Cd2PdSr5 in Fmmm, #69 / r2SCAN / atomic volume 36.6 A^3/atom
MgCsH3 in R-3m, #166 / r2SCAN / atomic volume 16.2 A^3/atom
Ni3Sc3GeAs2 in P-62m, #189 / r2SCAN / atomic volume 15.1 A^3/atom
NiTa5P2 in Ima2, #46 / r2SCAN / atomic volume 15.2 A^3/atom